With LDA, we obtain for MgTi5 (P-6m2, No. 187) (external pressure of 10 GPa) a calculated band gap of 0.00 eV. Calculations on Ca2Zn3STe4 (R3m, No. 160) with RS-DDH yield a calculated band gap of 2.22 eV. Calculations on SrZrO2Se (P4mm) with DD-r²SCANH yield a calculated band gap of 3.92 eV. Calculations on ZrAg2In (F-43m) with HSE06 yield a calculated band gap of 0.00 eV. Calculations on Cd3SSe2 (C2/m) with HSE06 yield a calculated band gap of 0.61 eV. Calculations on NOBrF4 (I4cm, No. 108) (external pressure of 3 GPa) with DD-r²SCANH yield a calculated band gap of 4.93 eV. Calculations on SnSTe (P6_3mc, No. 186) (ε_[1-100] = +2%, uniaxial) with PBEsol+D3(BJ) yield a calculated band gap of 0.00 eV. Calculations on Sr2Cr3As2O2 (I-4m2, No. 119) ((001) biaxial strain, ε_∥ = -3%, ε_⊥ = 0) with HSE06 yield a calculated band gap of 0.00 eV. Calculations on SrCdSi (P6_3/mmc, No. 194) with r²SCAN yield a calculated band gap of 0.00 eV. With HSE06, we obtain for In3Al2P4Sb (Imm2, No. 44) (with the lattice vectors of In3Al2As4Sb) a calculated band gap of 0.76 eV. Calculations on CsNdO2 (R-3m, No. 166) (external pressure of 8 GPa) with r²SCAN yield a calculated band gap of 1.14 eV. With r²SCAN+rVV10, we obtain for KBa2BiO5 (Immm) a calculated band gap of 2.07 eV. With HSE06, we obtain for ScSb3STe5 (R3m) a calculated band gap of 0.71 eV. Calculations on Na2ThAs2 (P-3m1, No. 164) with r²SCAN yield a calculated band gap of 1.62 eV. With HLE17, we obtain for SrPbSe2 (R-3m) a calculated band gap of 2.27 eV. Calculations on LaPtBiO6 (P312, No. 149) with OFR2 yield a calculated band gap of 1.32 eV.